Simulation summary

Within DFT-r2SCAN, an Al interstitial defect in ordered Hf0.5Zr0.5O2 (P-1, No. 2) (an ordered alloy) (remark: the spin is unsure; a lower state may be missing) is found to have an unpaired-spin count for q = +3 of 0.0, an unpaired-spin count for q = +1 of 0.0, an unpaired-spin count for q = 0 of 1, an unpaired-spin count for q = -1 of 0.0 and a local magnetic moment on the Al atom in charge state 0, within its PAW sphere of 0.07 Bohr magnetons.
Within DFT-r2SCAN, a Mn dopant on an Al site in ordered Ga0.25Al0.75P (P-43m, No. 215) (an ordered alloy) is found to have an unpaired-spin count for q = +1 of 3, an unpaired-spin count for q = 0 of 4, an unpaired-spin count for q = -1 of 5, a local magnetic moment on the Mn atom in charge state +1, within its PAW sphere of 3.42 Bohr magnetons, a local magnetic moment on the Mn atom in charge state 0, within its PAW sphere of 3.80 Bohr magnetons and a local magnetic moment on the Mn atom in charge state -1, within its PAW sphere of 4.18 Bohr magnetons.
A Ca dopant on a Ti site in tetragonal perovskite barium titanium oxide was studied in DFT-r2SCAN (remark: the perfect host is probably unstable at 0 K), where its unpaired-spin count for q = 0 equals 0.0, its unpaired-spin count for q = -1 equals 1 and its unpaired-spin count for q = -2 equals 0.0.
Within DFT-r2SCAN, a Sr dopant on an In site in ordered In0.25Al0.75P (P-43m, No. 215) (an ordered alloy) is found to have an unpaired-spin count for q = +2 of 1, an unpaired-spin count for q = 0 of 1, an unpaired-spin count for q = -1 of 0.0 and a local magnetic moment on the Sr atom in charge state +2, within its PAW sphere of 0.05 Bohr magnetons.